Within r2SCAN+rVV10, the originally bare (0001) face of alpha-Al2O3 with 10.2 oxygen atoms removed per square nanometer and 2 F put in place of each (A = 1.37 nm² per surface cell) (remark: a rebuilt layer, which a real surface needn't reach; from a provisional projection) is found to have an average F–Al ICOHP of added F bonded to 2 Al of -5.20 eV and a ⟨ICOBI⟩(F–Al), added F, CN_Al = 2 of 0.37.
Within r2SCAN+rVV10, initially bare AlN(10-10), after adsorbing 9.7 HF per nm² (0.93 nm² cell) (remark: a rebuilt layer, which a real surface needn't reach; from a provisional projection) is found to have an average F–Al ICOHP of added F bonded to 1 Al of -7.40 eV and a ⟨ICOBI⟩(F–Al), added F, CN_Al = 1 of 0.60.